First-principles data

| Formula | Space group | Theory | Remark | Bulk modulus [GPa] |
|---|---|---|---|---|
| hexagonal KAlGe | P-6m2 | MACE-MPA-0 (machine-learned potential) | - | 32 |
| hexagonal Hf2ZrNbN4 | P-6m2 | GGA-PBEsol | - | 288 |
| tetragonal Zr2Cd3 | P4/nmm | MACE-MPA-0 (machine-learned potential) | - | 66 |
| tetragonal CsRbTe | P4/nmm | PBEsol+D3(BJ)-ATM | - | 14 |
| tetragonal La3NiAg2 | P4/mmm | r²SCAN | - | 57 |
| monoclinic Cu2HgSnTe3Se | Cm | MACE-MPA-0 (machine-learned potential) | - | 42 |
| trigonal Hf3S4Te2 | P-3m1 | r²SCAN+rVV10 | - | 33 |
| hexagonal ordered Mg0.75Hg0.25O | P-6m2 | SevenNet-l3i5 (machine-learned potential) | - | 116 |
| tetragonal Cs2RuBrCl5 | I4mm | MACE-MPA-0 (machine-learned potential) | - | 8 |
| cubic MgYZnGa | F-43m | GGA-PBEsol | - | 65 |
| CaMgRh2N2 | P4/mmm | GGA-PBEsol | - | 130 |
| trigonal ordered AlAs0.25P0.75 | P3m1 | LDA | - | 86 |
| K2AgAuTe2 | P-6m2 | HSE06 | - | 27 |
| tetragonal BaSr2MgAg2 | I4mm | PET-MAD-S 1.6 (machine-learned potential) | - | 26 |
| monoclinic Sn3As2P | C2/m | rVV10 | - | 33 |
| tetragonal Au2SbCuIn2 | P-4m2 | GGA-PBEsol | - | 86 |
| trigonal ordered In3P0.5Sb0.5Bi2 | P3m1 | PET-MAD-S 1.6 (machine-learned potential) | - | 39 |
| MgHf2Au3 | P4/mmm | SevenNet-l3i5 (machine-learned potential) | - | 109 |
| tetragonal ordered TiSiTe0.5Se0.5 | P4mm | PET-MAD-S 1.6 (machine-learned potential) | doubtful: it relaxed to a cell whose proportions differ from the given one's by over 8% | 49 |
| Ta2Sn2S7Se | P3m1 | rVV10 | - | 41 |
| Ti4Si3GeSe4 | I-42m | GGA-PBEsol | - | 122 |
| cubic HfNbCr4 | F-43m | HSE06 | - | 238 |
| FrCs3I4 | Cmmm | HSE06 | - | 9 |
| tetragonal TaSbO5 | P4/nmm | MACE-MPA-0 (machine-learned potential) | - | 118 |
| rhombohedral CaCu4P2 | R-3m | MACE-MPA-0 (machine-learned potential) | - | 98 |
| Na2BaSnCl6 | R3 | PET-OMAD-S (machine-learned potential) | - | 21 |
| monoclinic Y6P3TeSe2 | C2/m | GGA-PBEsol | - | 84 |
| trigonal ordered Ba0.5Sr0.5ZnSn | P-3m1 | PET-OMat-S (machine-learned potential) | - | 34 |
| cubic ScIrCoGa | F-43m | HSE06 | - | 187 |
| hexagonal CsAlSi | P-6m2 | GGA-PBEsol | - | 32 |
| monoclinic InAl2S3 | C2/m | HSE06+D3(BJ) | - | 33 |
| rhombohedral ordered Mg0.25Cd0.5Zn0.25Te | R3m | MACE-MPA-0 (machine-learned potential) | - | 36 |